Computed values

Neutral Vac_{Mo} (site 2 of 3) in Mo3TiTe8 [Pmm2, orthorhombic] (24 atoms per supercell) was studied in hybrid DFT (HSE06), where its density of states N(E) averaged over approximately E_F ± 0.4 eV equals 0.461 states/eV per atom.
A (0 1 0) slab of Ir2Ti [Cmmm, orthorhombic] (17.7 Å thick film) was studied in optB88-vdW, where its work function Φ equals 4.6 eV.
Within sX-LDA, a (1 0 0) slab of SrO3 [Aea2, orthorhombic] (11.7 Å thick film) is found to have a computed direct band gap of 4.470 eV.
Neutral N_{i} in AlGaBN3 [Cmc21, orthorhombic] (24 atoms per supercell) was studied in DFT (LDA), where its total spin magnetic moment of the cell equals 1 μB and its highest spin moment of any atom equals 0.263 μB.